DFT results

Calculations on AmLi<sub>8</sub>O<sub>6</sub> (space group R-3) with r²SCAN yield an electron DOS mass m<sub>de</sub> of 22 m0, a 300 K effective density of conduction-band states N<sub>C</sub> of 2.6e+21 per cm³, a gap to the next-higher conduction band in the same spin channel of 0.00 eV, an absolute energy difference between the majority- and minority-spin conduction band edges of 1.81 eV, a m<sub>h</sub>* of 3.2 m0 and a hole density-of-states effective mass of 3.5 m0. Calculations on Al<sub>2</sub>RhTi<sub>3</sub>C (space group Fd-3m) with r²SCAN yield a B<sub>0</sub> of 178 GPa. Calculations on RuAlCa<sub>2</sub>O<sub>6</sub> (space group C2/m) with r2SCAN shifted to the HSE06 gap yield a long-wavelength refractive index of 2.36, a high-frequency dielectric constant ε<sub>∞</sub> of 5.56, a real part of the complex refractive index at 589 nm of 2.62, a static electronic birefringence of 0.010, a 589 nm birefringence of 0.047 and a photon energy at which the direct absorption coefficient reaches 1 μm⁻¹ of 2.54 eV. Calculations on SnPdMg (space group Pnma) with r²SCAN yield a volume-normalised absorption cross-section of a small spherical particle in water over 400–700 nm of 22 μm²/μm³ and a volume-normalised absorption cross-section of a small spherical particle in water over 700–1350 nm of 3.9 μm²/μm³. Calculations on the 193Ir Mössbauer spectrum of Tm3Ir3Ga8 (space group Immm) with r²SCAN yield a site-averaged isomer shift δ<sub>IS</sub> (rel. to Ir metal) of -0.22 mm/s. With r²SCAN, we obtain for Sr<sub>3</sub>SeO<sub>6</sub> (space group P2<sub>1</sub>/c) an effective mass of electrons of 0.82 m0. Calculations on MoNb<sub>8</sub> (space group I4/mmm) with r²SCAN yield an average partial charge on niobium by Bader partitioning of 0.09 e and an average partial charge on molybdenum by Bader partitioning of -0.69 e. With r2SCAN+rVV10, we obtain for Rb5I4Br (space group Immm) a formation energy of -1.8 eV/atom. Calculations on BiMnTeO6 (space group P21/c) with r2SCAN+U yield an electron occupation of the 5s subshell per tellurium atom of 0.7, a centre of gravity of the occupied Te 5s states with respect to the top of the valence band of -10.30 eV, an electron occupation of the 5p subshell per tellurium atom of 1.2, a centre of gravity of the occupied Te 5p states with respect to the top of the valence band of -6.30 eV, an electron occupation of the 2p subshell per oxygen atom of 5.0 and a centre of gravity of the occupied O 2p states with respect to the top of the valence band of -3.53 eV. With r2SCAN+U, we obtain for TaMnMg<sub>2</sub>O<sub>6</sub> (space group P2<sub>1</sub>/m) an average QTAIM atomic volume of Mg of 5.0 Å³, an average QTAIM atomic volume of Mn of 8.0 Å³, an average QTAIM atomic volume of Ta of 8.7 Å³ and an average QTAIM atomic volume of O of 12.9 Å³. Calculations on NaSn(CO3)(PO4) (space group P21/m) with r2SCAN shifted to the HSE06 gap yield a long-wavelength refractive index of 1.58, a high-frequency dielectric constant ε<sub>∞</sub> of 2.48, a real part of the complex refractive index at 589 nm of 1.59, a static electronic birefringence of 0.106, a 589 nm birefringence of 0.110 and a constringence of 62. Calculations on Sr2CdBiAs (space group Cmc21) with r2SCAN + SOC yield a r²SCAN energy gap with spin-orbit interaction of 0.31 eV. Calculations on NbHfSrBaO<sub>6</sub> (space group F-43m) with r²SCAN yield a density of states at the Fermi level of 0.24 per eV per atom. Calculations on Ga<sub>2</sub>Ir<sub>2</sub>Na (space group P4/mbm) with r²SCAN yield a 5d-projected local density of states at the Fermi level per eV per iridium atom of 0.34, a 4s-projected local density of states at the Fermi level per eV per gallium atom of 0.019 and a 4p-projected local density of states at the Fermi level per eV per gallium atom of 0.14. With r2SCAN+rVV10, we obtain for YNaCsCl<sub>5</sub> (space group C2/c) an effective electron mass in the c direction of 0.79 m0, an electron effective mass m* parallel to the reciprocal axis a* of 6.2 m0 and a m<sub>e</sub>* along b of 26 m0. With r2SCAN+rVV10, we obtain for MgH<sub>6</sub>S<sub>4</sub>O<sub>16</sub> (space group P2<sub>1</sub>/c) a V<sub>zz</sub>(Mg) of 0.46 ×10²¹ V/m², an EFG asymmetry parameter η at the Mg site of 0.80, an unsigned quadrupole coupling constant (QCC) of Mg of 2.21 MHz and a highest Mg NQR frequency of 0.605 MHz.